{"formula": "GaGeO3", "sg": "P-31m, No. 162", "xc": "r2SCAN", "electron effective mass m* [m_e]": 0.29}
{"formula": "BiCuSe3Sr", "sg": "P21/m, No. 11", "xc": "BEEF-vdW", "electron effective mass m* [m_e]": 0.28}
{"formula": "Ti3Pt2NiGe3", "sg": "Imm2", "xc": "PBEsol", "remark": "doubtful", "electron effective mass m* [m_e]": 1.46}
{"formula": "Ga4Al2PAs5", "sg": "R3", "xc": "r2SCAN", "electron effective mass m* [m_e]": 0.11}
{"formula": "Al2InPSb2", "sg": "Imm2, No. 44", "xc": "r2SCAN+D3(BJ)-ATM+SOC", "electron effective mass m* [m_e]": 0.21}
{"formula": "GaNO2Zn2", "sg": "Cmc21, No. 36", "xc": "LDA", "electron effective mass m* [m_e]": 0.15}
{"formula": "CI2Y2", "sg": "P-3m1, No. 164", "xc": "MS1", "electron effective mass m* [m_e]": 0.47}
{"formula": "AgBa2Cu3O4", "sg": "C2/m, No. 12", "xc": "r2SCAN", "electron effective mass m* [m_e]": 0.40}
{"formula": "Cl4GaOTa", "sg": "C2, No. 5", "case": "atomically thin sheet, 3 layers", "xc": "r2SCAN", "electron effective mass m* [m_e]": 0.77}
{"formula": "TlInB2O6", "sg": "R-3", "xc": "mBJ", "electron effective mass m* [m_e]": 0.56}
{"formula": "SrSiV2O8", "sg": "P-3", "xc": "LDA+U", "electron effective mass m* [m_e]": 2.56}
{"formula": "CdH3I3S", "sg": "P1, No. 1", "case": "atomically thin sheet, 1 layer", "xc": "HISS", "electron effective mass m* [m_e]": 0.41}
{"formula": "AsClTe", "sg": "P63mc, No. 186", "xc": "r2SCAN+rVV10", "electron effective mass m* [m_e]": 0.21}
{"formula": "CdI4Pb", "sg": "C2/m, No. 12", "case": "atomically thin sheet, 2 layers", "xc": "HSE06+D3", "electron effective mass m* [m_e]": 0.37}
{"formula": "CoTeBr", "sg": "R3m", "xc": "HLE17", "electron effective mass m* [m_e]": 0.98}
{"formula": "Cs3RbPd2H8", "sg": "P-4", "xc": "mBEEF", "electron effective mass m* [m_e]": 1.09}